Simulation summary

| crystal | space group | system | method | remark | result |
|---|---|---|---|---|---|
| intermetallic YScAu2Cd2 | P4/mmm | superlattice period 1 + 1 | OFR2 | - | volume per atom 20.4 Å3/atom |
| La2Se3 (lanthanum selenide) | P21/m | - | HSE06 | - | 50th-percentile optical transition energy 5.275 eV |
| B2 MoW | Pm-3m | 1 + 1 superlattice | optB88-vdW | - | volume per atom 15.9 Å3/atom |
| Ta4CuGa | I422 | - | MACE-MPA-0 (machine-learned potential) | - | volume per atom 16.5 Å3/atom |
| ordered TaVGe0.5Si0.5 | P4mm | - | r2SCAN | - | formation energy from the elements -0.53 eV/atom |
| CoAlGe | P4/nmm | - | PET-OMat-S (machine-learned potential) | - | elastic constant C44 55.11 GPa; polycrystalline Poisson's ratio ν (Hill average) 0.281; longitudinal sound velocity v_l (polycrystalline) 5.742 km s⁻¹; polycrystalline shear wave velocity 3.166 km s⁻¹; θ_D from elastic constants 432.6 K |
| Zr2CuAsP | P3m1 | superlattice period 4 + 4 | PBEsol | - | electronic DOS in a window of about ±0.4 eV centered on the Fermi energy 0.456 states/eV per atom |
| ordered Fe2TiSi0.5Ge0.5 | P4/nmm | superlattice period 2 + 2 | LC-ωPBE | doubtful: differences from other cells or methods may come from unequal k-meshes, smearings or other settings | calculated energy band gap 6.41 eV |
| ordered CuAl0.5In0.5Br4 | C2 | superlattice period 1 + 1 | r2SCAN | - | volume per atom 30.7 Å3/atom |
| MnNiSe2 (manganese nickel selenide) | P-4m2 | - | r2SCAN | - | 589 nm reflectivity 36.56 %; real part of the complex refractive index at 589 nm 2.587; k (589 nm) 1.857; real part of the complex refractive index at 193 nm 1.465; k (193 nm) 1.405 |
| BiSeI | P63mc | - | LDA | - | elastic constant C33 39.80 GPa; elastic constant C44 15.63 GPa; polycrystalline Poisson's ratio ν (Hill average) 0.285 |
| intermetallic MoMnFeGa | F-43m | - | MACE-MPA-0 (machine-learned potential) | - | bulk modulus B 197 GPa |